DFT results

Formula, Symmetry, Method, ΔH_f [eV atom⁻¹]
Cs2PdAgF6, Fm-3m, PBE, -1.90